Simulation summary

[PBE] Hf₂NP(112̄0) slab (R3̄m, No. 166), 6.8 Å film: mean distance to the nearest neighbour = 2.274 Å, distance between the film's outermost nuclei = 5.774 Å, shortest distance between two atoms = 2.161 Å
[PBEsol] ZrWC (P3m1), neutral Zr-on-W antisite, 27-atom cell: density of states within about 0.4 eV of the Fermi level = 0.590 states/eV per atom
[PBEsol] Ga₂Al₃As₄Sb (Cm, No. 8), Sn atom occupying a Ga lattice site (next to 1 As and 3 Sb), 1 in 6: lattice constant a = 7.118 Å, lattice constant b = 4.084 Å, lattice constant c = 16.93 Å, mean distance from the doped site to its 4 nearest neighbours = 2.723 Å, change in volume per atom = 1.708 %
[PBEsol] TaMo₄, (0001) thin film, about 14 Å thick ({111} on the underlying cubic axes), with Nb for the outermost Mo: mean distance to the nearest neighbour = 2.647 Å, height between the outermost atoms = 12.37 Å, distance from a replaced site to the nearest atom of the rest of the film = 2.577 Å
[SevenNet-0 (machine-learned potential)] La₂YAlO₆ (P2₁, No. 4): bulk modulus = 104 GPa
[LDA] MoReSe₄, 2D form: work function = 4.5 eV
[HSE03] Zn2SiO4 (I-42d): calculated widest gap near the Fermi level = 4.495 eV, calculated gap between filled and empty levels = 4.495 eV; vs experiment: Zn2SiO4 (willemite, R-3): band gap 5.4 eV
[PET-OMat-S (machine-learned potential)] Ni3Ge2 (P-6m2): formation energy = -0.3 eV/atom
[WC] TaPtS₄, 2D form (remark: doubtful: it includes the strain energy of another functional's geometry): energy of mixing from TaS2 and PtS2 as such sheets = 132.8 meV/atom
[r2SCAN] L12 HfRh₃, neutral Hf on the Rh site, 32-atom cell: mean outward shift of the defect site's first shell of neighbours = 0.045 Å, largest shift of a host atom = 0.186 Å
[SevenNet-0+D3(BJ) (machine-learned potential)] GeSiO₄ (Cmmm, No. 65), F atom occupying an O lattice site (next to 1 Ge and 2 Si), 1 in 16: substitution energy = 0.8 eV
[PBEsol] MgZnSnGeO₆ (R3, No. 146): static dielectric constant = 13